Calculated properties

chalcopyrite CuGaSe2 [I-42d], +2.4% biaxial strain in the (001) plane, other dimensions held / DFT (r2SCAN) (remark: doubtful) / E_strained − E_unstrained 11.01 meV atom⁻¹
TaNbO₅ [Pmn2₁], -3% biaxial strain in the (001) plane / DFT-PBEsol / E_strained − E_unstrained 27.24 meV atom⁻¹ / mean in-plane normal stress in the tension-positive convention -10.45 GPa
InAlGa2N3P [Pm], -2% biaxial strain in the (001) plane / SevenNet-0 (machine-learned potential) / E_strained − E_unstrained 6.054 meV atom⁻¹ / mean in-plane normal stress in the tension-positive convention -3.341 GPa
Bi₅AsSe₃Te₃ [P3m1], +1% biaxial strain in the (0001) plane / GFN1-xTB (tight binding) / E_strained − E_unstrained 1.075 meV atom⁻¹ / mean in-plane normal stress in the tension-positive convention 0.626 GPa
A-type Lu2O3 [P-3m1], +1.5% biaxial strain in the (0001) plane, other dimensions held / PBE+D3 / E_strained − E_unstrained 7.303 meV atom⁻¹ / mean in-plane normal stress in the tension-positive convention 5.679 GPa
wurtzite GaSb, -1% biaxial strain in the (10-10) plane / PET-OMAD-S (machine-learned potential) / E_strained − E_unstrained 1.701 meV atom⁻¹ / mean in-plane normal stress in the tension-positive convention -0.972 GPa
CoPt₂Ni [Cmmm], -0.75% biaxial strain in the (100) plane / PET-OMat-S (machine-learned potential) (remark: not the ground state) / E_strained − E_unstrained 1.724 meV atom⁻¹ / mean in-plane normal stress in the tension-positive convention -2.785 GPa
Ti₃Zn [Pmm2], +1.5% biaxial strain in the (001) plane, other dimensions held / PET-OMat-S (machine-learned potential) / E_strained − E_unstrained 5.155 meV atom⁻¹ / mean in-plane normal stress in the tension-positive convention 3.229 GPa
antiferrodistortive SrTiO₃, +2% uniaxial strain along [001], other dimensions held / PET-OMat-S (machine-learned potential) / E_strained − E_unstrained 4.314 meV atom⁻¹ / uniaxial tensile stress (negative in compression) 5.513 GPa
Zr4GeSb7 [Pm], +1.6% biaxial strain in the (001) plane, other dimensions held / DFT-PBEsol (remark: doubtful: two programs disagree under PBEsol) / E_strained − E_unstrained 8.081 meV atom⁻¹
Sn3Si3N8 [Pm], +2.4% biaxial strain in the (010) plane, other dimensions held / DFT-PBEsol / E_strained − E_unstrained 16.55 meV atom⁻¹ / mean in-plane normal stress in the tension-positive convention 8.298 GPa
Ga₂AlAs₃ [Imm2], -1% biaxial strain in the (001) plane / SevenNet-l3i5 (machine-learned potential) / E_strained − E_unstrained 1.259 meV atom⁻¹ / mean in-plane normal stress in the tension-positive convention -0.850 GPa
CaPbTe₂ [P4/mmm], +0.8% biaxial strain in the (001) plane / TPSS / E_strained − E_unstrained 1.142 meV atom⁻¹ / mean in-plane normal stress in the tension-positive convention 0.808 GPa
wurtzite Si₀.₅Ge₀.₅, -1.2% uniaxial strain along [0001] / MACE-MPA-0 (machine-learned potential) / E_strained − E_unstrained 1.578 meV atom⁻¹ / uniaxial tensile stress (negative in compression) -1.925 GPa
TaW₇ [P2/m], -2.25% uniaxial strain along [001] / GFN1-xTB (tight binding) / E_strained − E_unstrained 9.896 meV atom⁻¹ / uniaxial tensile stress (negative in compression) -8.701 GPa
ScPb2SbO6 [P4/mmm], +1.2% biaxial strain in the (100) plane / MACE-MPA-0 (machine-learned potential) / E_strained − E_unstrained 3.201 meV atom⁻¹ / mean in-plane normal stress in the tension-positive convention 3.028 GPa
Co₂CuAl₂ [R-3m], -2.4% biaxial strain in the (0001) plane / DFT-PBE (remark: doubtful) / E_strained − E_unstrained 14.69 meV atom⁻¹ / mean in-plane normal stress in the tension-positive convention -7.141 GPa
Cu2CdSnO4 [C2/m], +0.75% biaxial strain in the (001) plane / MACE-MPA-0 (machine-learned potential) / E_strained − E_unstrained 0.997 meV atom⁻¹ / mean in-plane normal stress in the tension-positive convention 1.440 GPa
NbAs [I4₁md], +1.2% uniaxial strain along [001] / TPSS / E_strained − E_unstrained 1.174 meV atom⁻¹ / uniaxial tensile stress (negative in compression) 1.809 GPa
FePtPd₂Ni₄ [Pmm2], +1% biaxial strain in the (010) plane / EAM (force field) / E_strained − E_unstrained 1.171 meV atom⁻¹ / mean in-plane normal stress in the tension-positive convention 1.452 GPa
Ga4NP3 [P-4m2], +6.75% shear strain between [100] and [001] / DFT-PBE / E_strained − E_unstrained 18.11 meV atom⁻¹ / shear stress component 4.688 GPa
hexagonal WSi₂ [P6₂22], +2.25% biaxial strain in the (10-10) plane / PET-OMAD-S (machine-learned potential) / E_strained − E_unstrained 18.88 meV atom⁻¹ / mean in-plane normal stress in the tension-positive convention 9.693 GPa
Mg3ZnO4 [R-3m], -1.5% biaxial strain in the (10-10) plane / optB88-vdW / E_strained − E_unstrained 4.552 meV atom⁻¹ / mean in-plane normal stress in the tension-positive convention -5.281 GPa
ordered Mg₀.₅Cd₀.₅S [R-3m], -0.8% uniaxial strain along [11-20] / SevenNet-l3i5 (machine-learned potential) / E_strained − E_unstrained 0.358 meV atom⁻¹ / uniaxial tensile stress (negative in compression) -0.739 GPa